{"compound": "Sc3 Y4", "space_group": "R-3, no. 148", "method": "r2SCAN", "N(EF) [per eV per atom]": 1.26}